We ran DFT-r2SCAN on Ti2NbGa (Cmcm, No. 63) and found that its volume is 16.4 Å³ per atom.

When Zr5TiGa3 (P63/mcm, No. 193) is calculated with DFT-r2SCAN, the volume is 19.5 Å³ per atom.

When K5MnH8 (Cmmm, No. 65) is calculated with DFT-r2SCAN, the volume is 20.5 Å³ per atom.

We ran r2SCAN+U on SrFeF4 (I4/mcm, No. 140) and found that its volume is 14.7 Å³ per atom.

When Li2CeUF8 (I-4, No. 82) is calculated with r2SCAN+U, the volume is 13.5 Å³ per atom.

When Rb2AgEuCl6 (Fm-3m, No. 225) is calculated with r2SCAN+rVV10, the volume is 29.9 Å³ per atom.

When Pd4Pt5Ag2 (C2/m) is calculated with DFT-r2SCAN, the volume is 15.7 Å³ per atom.

When Ti3Ni3PdAs4 (Pm, No. 6) is calculated with DFT-r2SCAN, the volume is 15.1 Å³ per atom.

We ran r2SCAN+U on Cu2NiO2 (C2/c, No. 15) and found that its volume is 12.5 Å³ per atom.

We ran DFT-r2SCAN on Cs2NiFe(CN)6 (Fm-3m) and found that its volume is 16.6 Å³ per atom.

When Ta4AlC2 (Cmcm, No. 63) is calculated with DFT-r2SCAN, the volume is 13.8 Å³ per atom.

We ran DFT-r2SCAN on CsSrHF2 (P4/mmm, No. 123) and found that its volume is 21.9 Å³ per atom.

We ran r2SCAN+rVV10 on C24H20CdN10O6 (P-1) and found that its volume is 9.7 Å³ per atom.

We ran DFT-r2SCAN on BaSeF6 (R-3m, No. 166) and found that its volume is 14.9 Å³ per atom.

When Cs2UTe3O12 (R-3m, No. 166) is calculated with DFT-r2SCAN, the volume is 16.5 Å³ per atom.

We ran DFT-r2SCAN on La8RhIr3Au4 (R-3m, No. 166) and found that its volume is 27.9 Å³ per atom.